First-principles data

According to r2SCAN+rVV10//rev-vdW-DF2, MoCl5 adsorbed on Mo(110) (remark: the same calculation in rev-vdW-DF2 missed its lab check; some starts fell apart, so it may be short-lived) has a chemisorption or physisorption energy (negative if bound) of -6.95 eV and a formation energy E_f with respect to solid molybdenum and gaseous HCl and H₂ of -7.72 eV.
According to transition-state theory on r2SCAN+rVV10, the reaction SiMe3(OMe) → C4H11OSi* + H* (by C-H scission; SiMe3(OMe) = methoxytrimethylsilane) on bare (0001) face of ruthenium (at a gas pressure of 10 Pa, in a 1.01 nm² simulation cell) (remark: this method missed its lab check on sticking probabilities; assumes that the H is carried off) has a log10 of the net rate per site in s⁻¹ at 150 °C, ignoring competing reactions of 4.4, a log10 of the net rate per site in s⁻¹ at 250 °C, ignoring competing reactions of 4.3, a log10 of the net rate per site in s⁻¹ at 350 °C, ignoring competing reactions of 4.2 and a log10 of the net rate per site in s⁻¹ at 450 °C, ignoring competing reactions of 3.8.
At the rev-vdW-DF2 level, Ir(CH3C(O)CC(CH3)O) adsorbed on Ir(211) shows a net Bader charge of the adsorbate of -0.50 e, a ΔΦ (after minus before adsorption) at one adsorbate per 1.09 nm² of -0.77 eV and a maximum harmonic vibrational wavenumber of the adsorbate of 3061 cm⁻¹.
At the optB88-vdW//rev-vdW-DF2 level, the reaction Al(MeCp)* → Al* + (MeCp)* on Al/Sc-terminated Al3Sc(111) (remark: this method puts whole depositions too far uphill) shows a reaction energy at infinite separation of the adsorbed species of -0.49 eV.
According to ωB97M-V//ωB97X-D3(BJ), F⁺ elimination from ClF₃⁺ in vacuum to yield ClF₂ (remark: not checked against measurements) has a 0 K dissociation energy of 7.06 eV.
At the r2SCAN+rVV10 level, Te(tBu)2 adsorbed on α-cristobalite SiO2(101) with 4.9 single silanols per nm² (not dissociated, surface concentration 0.61E14 cm-2) shows a net Bader charge of the adsorbate of 0.12 e and an adsorption-induced vacuum level shift of -0.63 eV.
At the r²SCAN level, a defect pair of vanadium on the silicon site and a hydrogen interstitial defect in 4H-carborundum [#186] (4H polytype, charge +2, C3v symmetry, local vibrational mode: the only one found about its light atoms, mainly a stretch of C-H) (remark: further local modes may be missing; the neighbours' giving way would lower it by roughly 1%) shows an anharmonic fundamental wavenumber without mode coupling of 3052 cm⁻¹, an anharmonic first-overtone frequency of 6035 cm⁻¹, an anharmonic fundamental wavenumber with deuterium substituted for hydrogen of 2239 cm⁻¹, an anharmonic H/D frequency ratio of 1.363 and a relative anharmonic correction to the harmonic frequency of -2.6 %.
According to scalar-relativistic PBE0, a single gas-phase pair of neutral Hf atoms (lowest potential curve found, separated-atom asymptote set to zero) (remark: not checked against measurements) has an interaction energy ΔE_int at 0.4 Å of 9848.6 eV, an interaction energy ΔE_int at 0.45 Å of 6837.5 eV, an interaction energy ΔE_int at 0.5 Å of 4832.3 eV, an interaction energy ΔE_int at 0.6 Å of 2473.1 eV, an interaction energy ΔE_int at 0.7 Å of 1318.6 eV and an interaction energy ΔE_int at 0.8 Å of 742.8 eV.
At the r2SCAN+rVV10 on rescaled r2SCAN geometries level, a nitrogen interstitial defect (Nᵢ) in TaC (tantalum(IV) carbide) [#225] (in 1 bar NH₃ + 1 bar H₂, provided no compound precipitates) (remark: not checked against measurements) shows a base-10 logarithm of the solid solubility of nitrogen at 100 °C in atoms per matrix atom of -59.4, a base-10 logarithm of the solid solubility of nitrogen at 400 °C in atoms per matrix atom of -32.3 and a base-10 logarithm of the solid solubility of nitrogen at 800 °C in atoms per matrix atom of -19.5.
According to HISS, one F atom replacing one O atom in amorphous In-Ga oxide (In:Ga atomic ratio 2:1) (4-fold O site, pre-defect distances 1.87/1.89 Å to Ga and 2.41/2.47 Å to In) (remark: a learned potential made the glass; not checked against measurements; one site in one model) has a (+1/-1) level's depth below the conduction band minimum of 0.05 eV.
According to GGA-PBEsol, Zn-Si co-doped wurtzite AlN with 4.17% Zn and 4.17% Si on the cation sites (unstressed, disorder represented by a single Al₄₄Zn₂Si₂N₄₈ quasirandom cell) (remark: not checked against measurements) has a cell length a of 3.110 angstrom and a cell parameter c of 4.990 angstrom.
At the B3LYP-D4/C-PCM level, the second transition state in the aqueous cleavage of the Si-N bond of Si(NH2)(OH)2-NHSiH3 (a cluster model of silicon nitride) by HF with H3O⁺ (3 further explicit waters, etchant at 1 mol/L, its parts already together, associative path; at this point: H transfer) shows a Si–N distance to the leaving group of 1.791 angstrom and an abs(ν_imag) of 964 cm⁻¹.
At the HSE06 (relaxed in HSE06) level, H interstitial in amorphous In-Ga-Zn-O (In:Ga:Zn = 3:1:2) (remark: a learned potential made the glass; not checked against measurements; the RPA puts such levels lower in energy) shows a site-to-site standard deviation of the charge transition level ε(+1/-1) with the -1 state restricted to the hydride of 0.20 eV.
According to rev-vdW-DF2, CH₃C(CH₂)CH₃ adsorbed on Ru/Si-terminated CsCl-type RuSi(110) (remark: this method missed its lab check) has a chemisorption or physisorption energy (negative if bound) of -0.83 eV and a reaction energy of formation from gaseous CH₄ and gaseous H₂ of 2.46 eV.
According to r2SCAN+rVV10, polar orthorhombic Hf₀.₅Zr₀.₅O₂ (space group 29) with a cation-site Ti fraction of 6.25% (film orientation (001), +2% biaxial strain, Hf₁₅Zr₁₅Ti₂O₆₄ simulation cell, one quasi-random structure) (remark: not checked against measurements) has a cell length a of 5.348 angstrom, a b-axis lattice parameter of 5.119 angstrom and a cell parameter c of 5.002 angstrom.
At the B3LYP-D4/C-PCM level, the first intermediate in the aqueous cleavage of the Si-N bond of Si(OH)3-NH2 (a cluster model of silicon nitride) by acid hydrolysis with H3O⁺ (6 further explicit waters, etchant at 1 mol/L, associative path; at this point: adduct) shows a Si–N distance to the leaving group of 1.934 angstrom.
At the transition-state theory on rev-vdW-DF2//r2SCAN+rVV10 level, the reaction O-H* + Hf(MeCp)2Me(OMe) → O-Hf(MeCp)2(OMe)* + CH4 (Hf(MeCp)2Me(OMe) = methoxo(methyl)bis(methylcyclopentadienyl)hafnium) on amorphous HfO₂ surface bearing 6.7 OH groups per nm² (at a gas pressure of 10 Pa, in a 1.19 nm² simulation cell) (remark: this method missed its lab check on sticking probabilities; a lower path may exist; one patch of a glass that a learned potential made; with estimated vibrations) shows a log10 of the net rate per site in s⁻¹ at 150 °C, ignoring competing reactions of 0.1, a log10 of the net rate per site in s⁻¹ at 250 °C, ignoring competing reactions of -0.8, a log10 of the net rate per site in s⁻¹ at 350 °C, ignoring competing reactions of -1.4 and a log10 of the net rate per site in s⁻¹ at 450 °C, ignoring competing reactions of -1.9.
At the RPBE//rev-vdW-DF2 level, the splitting of Al(C₂H₅)₂(CH₃O)* into Al(C₂H₅)₂* and CH₃O* on the Al₃Ta(110) surface with aluminum as the outermost layer shows a reaction barrier measured from the adsorbed reactant of 0.44 eV and an E_TS − E(gas-phase reactant) of -0.40 eV.
At the RPBE//r2SCAN+rVV10 level, the reaction HCl(g) → Cl(surface) + 1/2 H2(g) on silicon (100) surface, initially bare with p(2×2) buckled dimers, with 13.5 × 10¹⁴ Cl atoms/cm² adsorbed (1.18 nm² slab cell) (remark: r2SCAN+rVV10 missed its lab check on metals; a rebuilt layer, which a real surface needn't reach) shows an average ΔE of reaction over the coverage range from zero to the present coverage of -0.84 eV.
At the r2SCAN+rVV10 level, WCl6 adsorbed on bare NiAl(110) (coverage 1.08 per nm², intact) (remark: partly dissociated, with a bond stretched by over 18%; at best metastable, as a reacted form is lower in r2SCAN+rVV10) shows a surface deformation energy of 0.43 eV, an adsorbate distortion energy of 5.12 eV, an adsorbate-surface interaction energy relative to the deformed fragments of -8.09 eV and an adsorption energy contribution from nonlocal vdW correlation of -0.82 eV.
According to ωB97M-V//ωB97X-D3(BJ), the gas-phase dissociative electron attachment e⁻ + IrCp2 → IrCp + Cp⁻ (remark: not checked against measurements) has a thermodynamic energy threshold E_thr at 0 K of 2.79 eV.
At the HSE06-D3(BJ)//r2SCAN+rVV10 with a ωB97M-V cluster correction level, the reaction H* + H* → H2(g) (recombinative desorption) at the two atoms of one dimer (Si-H and Sn-H) on Si(001) surface with a 2×1 surface unit cell and H termination (in-plane supercell area 2.36 nm²) (remark: not checked against measurements; the surface rearranged as it relaxed) shows an energy of reaction to the separated products of 1.62 eV, a ΔE_r to the adsorbed product state, prior to desorption of 1.52 eV and a desorption energy of the gaseous product of 0.10 eV.
At the LAK on r2SCAN geometries level, a Ga atom (bonded to 4 O; 3.31 Å from the defect) at an O vacancy holding one H (charge +1; as H on metal; the missing O was bonded to 2 Ga and 1 Zn; nearest metals Ga at 1.8 Å, Ga at 1.9 Å, Zn at 2.6 Å, Zn at 3.0 Å and Zn at 3.2 Å) in reduced-density amorphous InGaZnO₄ (ρ = 5.24 g cm⁻³) (remark: such values missed their lab check; a learned potential made the glass) shows a NQCC C_Q for Ga-71 of -5.8 MHz.
At the rev-vdW-DF2 level, the reaction CCCCC* → CCC* + C2* on Si-terminated C54-TiSi2(111) (remark: the surface itself rearranges; a much lower path may exist) shows a breaking C–C bond length in the transition state of 1.77 angstrom, a magnitude of the TS imaginary frequency with the slab atoms held fixed of 241 cm⁻¹, a q_Bader(ads) at the TS of -4.88 e and a ZPE difference between transition state and initial state of -0.09 eV.
According to DD-RSH-CAM, a silicon interstitial defect (Siᵢ) in ordered In₀.₇₅Al₀.₂₅As [#215] (alloy with an ordered atomic arrangement) (remark: a charge may not be stable; a lower state may be missing; the guest may have taken a host atom's site; spin-orbit coupling matters here, and is left out; this method missed its lab check) has a (+4/+2) level relative to the valence band maximum of 0.21 eV and a (+4/+2) level's depth below the conduction band minimum of 0.95 eV.
At the r²SCAN level, TiN (titanium(III) nitride) [#225] ((110) biaxial tension, equal in-plane strains, zero out-of-plane normal stress) (remark: run without spin, though a magnetic state lies lower at the highest stress; past the first instability in r2SCAN) shows a through-thickness strain at 10% equibiaxial strain of -4.5 %, a through-thickness strain at 12% equibiaxial strain of -5.0 %, a through-thickness strain at 14% equibiaxial strain of -5.6 %, a through-thickness strain at 16% equibiaxial strain of -6.1 %, a through-thickness strain at 18% equibiaxial strain of -6.6 % and a through-thickness strain at 20% equibiaxial strain of -7.2 %.
According to ωB97M-V//ωB97X-D3(BJ), the gas-phase dissociation SiH3(iBu) → SiH2(iBu) + H (remark: not checked against measurements) has a D_0 of 3.95 eV.
According to r2SCAN+rVV10, vacancy-compensated La-doped Pca2₁ Hf₀.₅Zr₀.₅O₂, La on 6.25% of cation sites and vacancies on 1.56% of O sites (lattice-matched to the polar phase's (111) plane under -1% biaxial strain, own minimum-energy orientation, cation disorder from a single Hf₁₅Zr₁₅La₂O₆₃ SQS) has a CN_eff(La) of 6.6, an average bond length of La of 2.386 angstrom, a CN_eff(Hf) of 6.7, an average bond length of Hf of 2.126 angstrom, a CN_eff(Zr) of 6.6 and an average bond length of Zr of 2.135 angstrom.
At the transition-state theory on rev-vdW-DF2//r2SCAN+rVV10 level, the reaction [C4H7O]* + Mo(NtBu)2(NMe2)2 → NMe2* + [C4H7O]Mo(NtBu)2(NMe2)* (Mo(NtBu)2(NMe2)2 = bis(tert-butylimido)bis(dimethylamido)molybdenum) at a full inhibitor layer of butanal (bound by butanal → C4H7O* + ½ H2; 4.0 per nm²) on bare (110) face of tungsten (at a gas pressure of 10 Pa, in a 1.48 nm² simulation cell) (remark: not checked against measurements; a higher saddle may lie on the way; the product can fall back, so it assumes a further step that takes 1 s; the top may be a constrained point on the way into the layer; with estimated vibrations) shows a log10 of the net rate per site in s⁻¹ at 150 °C, ignoring competing reactions of -45.7, a log10 of the net rate per site in s⁻¹ at 250 °C, ignoring competing reactions of -38.2 and a log10 of the net rate per site in s⁻¹ at 350 °C, ignoring competing reactions of -33.8.
At the optB88-vdW//rev-vdW-DF2 level, CH₃CH₂CHC adsorbed on the Si-terminated Mo₃Si(110) surface (remark: the same calculation in rev-vdW-DF2 missed its lab check) shows a reaction energy of formation from gaseous CH₄ and gaseous H₂ of 3.12 eV.
At the PBEsol + defect scattering theory level, interstitial O in PdSi [Pnma] (remark: not checked against measurements) shows a Tr(Δρ_0)/(3c) (c → 0) of 23.4 μΩ cm per at.%.
At the PBEsol on r2SCAN+rVV10 geometries level, perovskite SrTiO3 with 4 La for Sr and 4 Sc for Ti in 8 formula units (one quasi-random cell, stress-free, space group P1, pseudocubic axes a ≤ b ≤ c) (remark: not checked against measurements) shows an average Born effective charge of Ti along the a axis of 5.94 e, a mean Born effective charge Z*_bb of Ti of 5.91 e, a ⟨Z*_cc⟩ of Ti of 5.97 e, an average Born effective charge of Sc along the a axis of 4.38 e, a mean Born effective charge Z*_bb of Sc of 4.34 e and a ⟨Z*_cc⟩ of Sc of 4.62 e.